Computed values

| compound | symmetry | system | functional | remark | substitution energy [eV] |
|---|---|---|---|---|---|
| Mg4RhAg | P4/mmm | Cu substituting for Ag, 1 in 4 | PBEsol | doubtful | 0.40 |